DFT results

AsGa, defect pair of As on the Ga site and a Ga-site vacancy, charge -2, spin 1/2, about Cs symmetry, nucleus: As with 3 Ga at 2.43 to 2.44 Å, 7.84 Å from the atom with the most spin | DD-PBE0 on HSE06 geometries (remark: the isotropic part lacks core polarization) | isotropic part of the ⁷⁵As hyperfine interaction: 92.9 MHz | ⁷⁵As anisotropic hyperfine constant b (A∥ = a + 2b): 5.13 MHz